{"compound": "tetragonal MoSi2 (molybdenum silicide)", "space_group": "I4/mmm, tetragonal", "system": "O interstitial migration", "method": "RPBE on rescaled r2SCAN geometries", "remark": "not checked against measurements", "classical energy barrier to three-dimensional migration (no ZPE) [eV]": 0.98, "3D diffusion barrier with r2SCAN zero-point correction [eV]": 0.95}
{"compound": "a free-standing (111) film of 5 cation layers cut from non-polar orthorhombic (Pbcn) HfO2", "system": "indexed on a 4.9 × 5.7 × 5.2 Å cell, at +1.5% biaxial strain, bare", "method": "LDA on r2SCAN+rVV10 geometries", "remark": "not checked against measurements; it may have no barrier to the lower form; only metastable", "surface formation energy (mean of both faces, relative to the equally strained crystal) [J/m^2]": 1.56, "excess energy over the strain-free bulk monoclinic polymorph (P21/c) [meV per cation]": 699.6, "size of the vacuum-level shift from one face to the other [eV]": 0.00}
{"compound": "wurtzite AlN", "space_group": "P63mc", "system": "B on Al's site next to Hf on Al's site, in its lowest form at each charge", "method": "DD-r2SCAN", "remark": "not checked against measurements", "relaxation volume for q = +1, E_F at the VBM [Å³]": -2.3, "relaxation volume for q = +1, E_F at the CBM [Å³]": 4.7, "change in formation energy per unit tensile biaxial strain in the (001) plane for charge state +1 with the Fermi level at the valence band maximum [meV/%]": 91, "strain sensitivity of the defect formation energy under [100] uniaxial tensile stress, signed minimum over orientations (q = +1, Fermi level at VBM) [meV/%]": 20, "max. dE_f/dε over orientations (uniaxial stress ∥ [100], tensile ε > 0, q = +1, E_F = E_VBM) [meV/%]": 40}
{"compound": "CH3CH2OH* → CH3CH2O* + H* step on an Rh(111) slab with 2.5 Me-amd per nm² already adsorbed", "system": "1.57 nm² cell, Me-amd: N,N'-dimethylacetamidinate", "method": "RPBE//rev-vdW-DF2", "remark": "any barrier to entering the layer is left out", "E_TS relative to the gas-phase reactant [eV]": 1.36}
{"compound": "hexagonal NbN (niobium nitride)", "space_group": "P-6m2, hexagonal", "system": "Ni diffusion by exchange with a vacancy, on N's site, paired with a vacancy of N", "method": "PBEsol on r2SCAN geometries", "remark": "not checked against measurements", "impurity–vacancy binding energy (positive if attractive) [eV]": 0.78}
{"compound": "corundum (Al2O3)", "system": "Zn-Zn pair (Zn_{Al}–Zn_{Al}), charge +1, spin 3/2, about C1 symmetry, nucleus: O with 3 Al at 1.88 to 2.01 Å and 1 Zn at 2.08 Å, 2.78 Å from the atom with the most spin", "method": "r2SCAN on HSE06 geometries", "remark": "the ground state is unsure", "¹⁷O quadrupolar coupling constant C_Q [MHz]": -4.52, "integrated spin magnetization in the atom's Voronoi volume [electrons]": 0.275}
{"compound": "solid Fe(tBu-amd)2", "system": "molecular crystal, space group Aea2, 2 formula units per primitive cell", "method": "rev-vdW-DF2", "remark": "this method missed its lab check on differences between like compounds; melting and decomposition are ignored; this method overstates metal-organics' vapor pressures, on average over tenfold; a very soft mode may overstate the entropy and pressure; this functional's sublimation energies depend on the pseudopotentials", "log10 of the vapor pressure in Pa at 50 °C": -0.2}
{"compound": "BAs (F-43m) with 3.12% of the As atoms replaced by S (1.1×10²¹ cm⁻³)", "system": "periodic array of neutral dopants, at the undoped r2SCAN lattice, no spin-orbit coupling", "method": "r2SCAN", "remark": "not checked against measurements", "free electrons per dopant": 1}
{"compound": "Rh_i in amorphous Hf2Si2O5N2", "system": "charge 0, mean over cells", "method": "DD-PBE0 on r2SCAN geometries", "remark": "not checked against measurements; a learned potential made the glass", "overall barrier to travel 10 Å from the most stable position [eV]": 1.92}
{"compound": "MgO", "space_group": "Fm-3m", "system": "Ge on Mg's site, charge +1, spin 1/2, about Oh symmetry, nucleus: Mg with 6 O at 2.07 to 2.13 Å, 3.01 Å from the atom with the most spin, mean of 12 alike", "method": "r2SCAN on HSE06 geometries", "remark": "this charge is never the stable one", "C_Q(²⁵Mg) [MHz]": -1.25, "integrated spin magnetization in the atom's Voronoi volume [electrons]": -0.001}
{"compound": "first-order saddle point of the gas-phase silylation reaction Sn(N(CH3)2)4 + Si2H6 -> Sn(N(CH3)2)3(SiH3) + SiH3N(CH3)2", "system": "singlet path", "method": "ωB97X-D3(BJ)", "breaking Sn–N bond length [Å]": 2.15, "Mayer bond index of the breaking Sn···N bond": 0.53, "Si···Si distance (breaking bond) [Å]": 2.56, "MBO(Si–Si) for the bond being broken": 0.69, "forming Sn–Si bond length [Å]": 2.99, "Mayer bond index for the forming Sn-Si bond": 0.38}
{"compound": "cleavage of the Ge-H bond in Ge(GeH3)3-H (Ge cluster model) by aqueous NH2O⁻", "system": "3 further explicit waters, etchant at 1 mol/L, direct path with no adduct", "method": "ωB97M-V/SMD//B3LYP-D4", "remark": "this method missed its lab check; ωB97M-V's barriers for Ge and SiGe are far above those from measured etch rates", "gas-phase electronic energy term in the Gibbs free energy barrier ΔG‡ at 25 °C [kJ/mol]": 49.4, "implicit solvation contribution to the free energy barrier at 25 °C [kJ/mol]": 34.4, "ZPE contribution to ΔG‡ at 25 °C [kJ/mol]": -10.2, "thermal enthalpy term ΔH‡_therm of the Gibbs energy of activation at 25 °C [kJ/mol]": 5.1, "entropic contribution (−TΔS‡) to the Gibbs free energy of activation at 25 °C [kJ/mol]": 44.0}
{"compound": "added oxygen atom in amorphous Mo36Si18N46", "system": "in one cell, at the highest saddle of the easiest endless path, with nearby atoms Si 1.77, Mo 2.04, Mo 2.14, Mo 2.37, Mo 2.51, Mo 2.61 Å away, without zero-point energy", "method": "r2SCAN", "remark": "not checked against measurements; for H in metallic glasses such barriers are mostly above the measured ones; a learned potential made the glass", "E_a,perm (per atom, vs. triplet O2 gas) [eV]": -0.25}
{"compound": "an As vacancy near the interface of HfO2 on GaAs(110)", "system": "5.0 Å into the GaAs from interface 1, the upper (110) face of GaAs against HfO2, at a site bonded to 4 Ga", "method": "HISS", "remark": "one site in one model; the defect moves or rebonds away from this site; the same calculation in HSE06 missed its lab check", "(-1/-3) charge transition level above the VBM of GaAs [eV]": 1.06}
{"compound": "reaction 2 Ni(dmap)2(g) + 7 Al(CH3CH(CH2)CH3)3(g) → Ni2Al3(s) + 4 Al(CH3CH(CH2)CH3)2(dmap)(g) + 13 CH3C(CH2)CH3(g) + 13/2 H2(g)", "system": "dmap: 1-dimethylamino-2-propoxide", "method": "ωB97M-V with measured sublimation enthalpies and rev-vdW-DF2's formation energy of the solid", "remark": "this method missed its lab check", "reaction enthalpy ΔH at T = 298 K [eV]": -3.05}
{"compound": "cubic LiF (lithium fluoride)", "space_group": "Fm-3m, cubic", "system": "in tension along [111], other stresses relaxed", "method": "r2SCAN", "transverse strain ε_⊥ orthogonal to [1-10] and the load under an applied tensile strain of 1% [%]": -0.2, "transverse strain ε_⊥ orthogonal to [1-10] and the load under an applied tensile strain of 2.5% [%]": -0.4, "transverse strain ε_⊥ orthogonal to [1-10] and the load under an applied tensile strain of 5% [%]": -0.7, "transverse strain ε_⊥ orthogonal to [1-10] and the load under an applied tensile strain of 7.5% [%]": -0.9, "transverse strain ε_⊥ orthogonal to [1-10] and the load under an applied tensile strain of 10% [%]": -1.0, "transverse strain ε_⊥ orthogonal to [1-10] and the load under an applied tensile strain of 12.5% [%]": -1.0}